First-principles data

Crystal	Case	Theory	Remark	Result
(001) slab of Hf₀.₅Zr₀.₅O₂ in the monoclinic P21/c phase between shorted W(110) capacitor plates	8 cation planes thick, ordered alloy, clamped to the polar phase's lattice, twofold axis a along the polar phase's long axis, bcc W strained to fit the film, abrupt single-domain model	r2SCAN+rVV10	not checked against measurements	relative energy E_rel (reference: same electrode/film/electrode stack with a polar film) 4 meV per formula unit; part of the energy relative to the polar capacitor that comes from the two interfaces and the field 0.37 J/m²
(001) slab of HfO₂ in the monoclinic P21/c phase between shorted Mo(110) capacitor plates	8 cation planes thick, clamped to the polar phase's lattice, twofold axis a along the polar phase's long axis, bcc Mo strained to fit the film, abrupt single-domain model	PBEsol with a finer k-mesh on r2SCAN+rVV10 geometries	not checked against measurements	relative energy E_rel (reference: same electrode/film/electrode stack with a polar film) -24 meV per formula unit
shorted capacitor of monoclinic (P21/c) ZrO2 (001) between Si-ended CoSi2(001) electrodes	8 cation planes thick, clamped to the polar phase's lattice, twofold axis a along the polar phase's long axis, fluorite-type CoSi2 strained to fit the film, abrupt single-domain model	PBEsol with a finer k-mesh on r2SCAN+rVV10 geometries	not checked against measurements	relative energy E_rel (reference: same electrode/film/electrode stack with a polar film) -33 meV per formula unit
(001) slab of ZrO₂ in the monoclinic P21/c phase between shorted W(110) capacitor plates	8 cation planes thick, clamped to the polar phase's lattice, twofold axis a along the polar phase's long axis, bcc W strained to fit the film, abrupt single-domain model	PBEsol with a finer k-mesh on r2SCAN+rVV10 geometries	not checked against measurements	relative energy E_rel (reference: same electrode/film/electrode stack with a polar film) -18 meV per formula unit
MIM capacitor of t-phase (P42/nmc) ZrO₂ (100) with its Ti-terminated TiN(111) top and bottom electrodes shorted	8 cation planes thick, clamped to the polar phase's lattice, pseudocubic indices, fourfold axis in the plane along the polar phase's long axis, rock-salt TiN strained to fit the film, abrupt single-domain model	RPBE on r2SCAN+rVV10 geometries	not checked against measurements	relative energy E_rel (reference: same electrode/film/electrode stack with a polar film) 8 meV per formula unit